Crystal, Space group, Functional, Result
SrAu2Zn2In, P-3m1, r²SCAN, "Au 5d electron count per atom (filled states) 9.7; gold 5d band centre (filled states only, Fermi level at zero) -4.93 eV; Zn 3d electron count per atom (filled states) 10; zinc 3d band centre (filled states only, Fermi level at zero) -7.63 eV; In 5s electron count per atom (filled states) 1.6; indium 5s band centre (filled states only, Fermi level at zero) -5.68 eV"
Sr2Rh4ZnGe3, P-4m2, r²SCAN, "Ge 4p electron count per atom (filled states) 3.0; germanium 4p band centre (filled states only, Fermi level at zero) -3.44 eV"
BaIn, I4/mmm, r²SCAN, "Ba 5p electron count per atom (filled states) 6.0; barium 5p band centre (filled states only, Fermi level at zero) -14.13 eV; In 5s electron count per atom (filled states) 1.5; indium 5s band centre (filled states only, Fermi level at zero) -4.99 eV; In 5p electron count per atom (filled states) 2.7; indium 5p band centre (filled states only, Fermi level at zero) -1.26 eV"
La2MgZrO6, P21/c, r²SCAN, "La 5d electron count per atom (filled states) 1.2; lanthanum 5d band centre (filled states only, valence band top at zero) -2.05 eV; La 4f electron count per atom (filled states) 0.2; lanthanum 4f band centre (filled states only, valence band top at zero) -1.16 eV; Zr 4d electron count per atom (filled states) 1.8; zirconium 4d band centre (filled states only, valence band top at zero) -2.48 eV"
Sc6MnGa5, Immm, r²SCAN, "Ga 4p electron count per atom (filled states) 2.5; gallium 4p band centre (filled states only, Fermi level at zero) -2.46 eV"
Ca5Al2Sn5, C2/m, r²SCAN, "Al 3p electron count per atom (filled states) 2.3; aluminum 3p band centre (filled states only, Fermi level at zero) -3.55 eV; Sn 5s electron count per atom (filled states) 1.6; tin 5s band centre (filled states only, Fermi level at zero) -7.26 eV; Sn 5p electron count per atom (filled states) 3.5; tin 5p band centre (filled states only, Fermi level at zero) -2.21 eV"
Sc4RuCu, P4/mmm, r²SCAN, "Sc 3d electron count per atom (filled states) 1.8; scandium 3d band centre (filled states only, Fermi level at zero) -1.60 eV; Ru 4d electron count per atom (filled states) 7.5; ruthenium 4d band centre (filled states only, Fermi level at zero) -2.24 eV; Cu 3d electron count per atom (filled states) 9.7; copper 3d band centre (filled states only, Fermi level at zero) -3.47 eV"
Tl2Pb3ThTe6, C2/m, r2SCAN+rVV10, "Th 6d electron count per atom (filled states) 2.4; Th 5f electron count per atom (filled states) 0.6; thorium 5f band centre (filled states only, valence band top at zero) -1.38 eV; Te 5s electron count per atom (filled states) 1.7; tellurium 5s band centre (filled states only, valence band top at zero) -10.73 eV; Te 5p electron count per atom (filled states) 4.4"
Tl4PaNp3O12, R-3, r2SCAN+U, "Pa 5f electron count per atom (filled states) 1.5; protactinium 5f band centre (filled states only, valence band top at zero) -2.47 eV; Np 6d electron count per atom (filled states) 1.6; neptunium 6d band centre (filled states only, valence band top at zero) -4.20 eV; Np 5f electron count per atom (filled states) 3.6; neptunium 5f band centre (filled states only, valence band top at zero) -1.64 eV"
Ca5(PO4)3, P63/m, r²SCAN, "P 3p electron count per atom (filled states) 1.0; phosphorus 3p band centre (filled states only, Fermi level at zero) -9.17 eV; O 2p electron count per atom (filled states) 5.2; oxygen 2p band centre (filled states only, Fermi level at zero) -6.86 eV"
Sr12RhPd6, R-3, r²SCAN, "Rh 4d electron count per atom (filled states) 9.2; rhodium 4d band centre (filled states only, Fermi level at zero) -1.55 eV; Pd 4d electron count per atom (filled states) 9.8; palladium 4d band centre (filled states only, Fermi level at zero) -2.52 eV"
BaSnSe2F, P4/nmm, r2SCAN+rVV10, "Ba 5p electron count per atom (filled states) 5.9; barium 5p band centre (filled states only, Fermi level at zero) -11.85 eV; Sn 5s electron count per atom (filled states) 1.6; tin 5s band centre (filled states only, Fermi level at zero) -6.59 eV; Sn 5p electron count per atom (filled states) 1.6; tin 5p band centre (filled states only, Fermi level at zero) -3.37 eV"
Bi2MnTe4, R-3m, r2SCAN+rVV10, "Bi 6s electron count per atom (filled states) 2.0; bismuth 6s band centre (filled states only, valence band top at zero) -10.98 eV; Bi 6p electron count per atom (filled states) 2.6; Mn 3d electron count per atom (filled states) 5.4; manganese 3d band centre (filled states only, valence band top at zero) -3.48 eV; Te 5s electron count per atom (filled states) 1.9"
KCdPuCl6, P-31c, r2SCAN+U, "K 3p electron count per atom (filled states) 6.0; potassium 3p band centre (filled states only, valence band top at zero) -12.68 eV; Cd 4d electron count per atom (filled states) 10; cadmium 4d band centre (filled states only, valence band top at zero) -7.82 eV; Pu 6d electron count per atom (filled states) 1.7; Pu 5f electron count per atom (filled states) 5.2"
Na2Mn3Cl8, R-3m, r2SCAN+U, "Mn 3d electron count per atom (filled states) 5.2; manganese 3d band centre (filled states only, valence band top at zero) -2.75 eV; Cl 3p electron count per atom (filled states) 5.7; chlorine 3p band centre (filled states only, valence band top at zero) -2.33 eV"
NbW3, P4/mmm, r²SCAN, "Nb 4d electron count per atom (filled states) 4.3; niobium 4d band centre (filled states only, Fermi level at zero) -2.54 eV; W 5d electron count per atom (filled states) 4.9; tungsten 5d band centre (filled states only, Fermi level at zero) -2.62 eV"
HfPtIn, P-62c, r²SCAN, "Hf 5d electron count per atom (filled states) 2.9; hafnium 5d band centre (filled states only, Fermi level at zero) -2.69 eV; Pt 5d electron count per atom (filled states) 8.9; platinum 5d band centre (filled states only, Fermi level at zero) -4.00 eV; In 5s electron count per atom (filled states) 1.1; indium 5s band centre (filled states only, Fermi level at zero) -6.63 eV"
CoFe3Cr2(PO4)6, R3, r2SCAN+U, "Co 3d electron count per atom (filled states) 6.8; cobalt 3d band centre (filled states only, valence band top at zero) -4.56 eV; Fe 3d electron count per atom (filled states) 5.6; iron 3d band centre (filled states only, valence band top at zero) -5.49 eV; Cr 3d electron count per atom (filled states) 4.0; chromium 3d band centre (filled states only, valence band top at zero) -2.37 eV"
Be2(BO3)Br, R-3c, r²SCAN, "B 2p electron count per atom (filled states) 1.0; boron 2p band centre (filled states only, valence band top at zero) -6.35 eV; O 2p electron count per atom (filled states) 5.0; oxygen 2p band centre (filled states only, valence band top at zero) -5.10 eV; Br 4p electron count per atom (filled states) 5.4; bromine 4p band centre (filled states only, valence band top at zero) -0.88 eV"
Rb2KZnF6, I4/m, r²SCAN, "F 2p electron count per atom (filled states) 5.7; fluorine 2p band centre (filled states only, Fermi level at zero) -1.79 eV"
BaZrP, P4/nmm, r2SCAN+rVV10, "Ba 5p electron count per atom (filled states) 6.0; barium 5p band centre (filled states only, Fermi level at zero) -14.15 eV; Zr 4d electron count per atom (filled states) 3.3; zirconium 4d band centre (filled states only, Fermi level at zero) -1.74 eV; P 3p electron count per atom (filled states) 4.3; phosphorus 3p band centre (filled states only, Fermi level at zero) -3.08 eV"
BiTeBr, P3m1, r2SCAN+rVV10, "Bi 6s electron count per atom (filled states) 2.0; bismuth 6s band centre (filled states only, valence band top at zero) -10.30 eV; Bi 6p electron count per atom (filled states) 2.4; Te 5s electron count per atom (filled states) 1.9; tellurium 5s band centre (filled states only, valence band top at zero) -10.28 eV; Te 5p electron count per atom (filled states) 4.2"
Zr2TaFe8Al, R3m, r²SCAN, "Al 3p electron count per atom (filled states) 2.6; aluminum 3p band centre (filled states only, Fermi level at zero) -3.27 eV"
Mg2CuZn, P4/mmm, r²SCAN, "Cu 3d electron count per atom (filled states) 9.9; copper 3d band centre (filled states only, Fermi level at zero) -3.28 eV; Zn 3d electron count per atom (filled states) 10; zinc 3d band centre (filled states only, Fermi level at zero) -7.72 eV"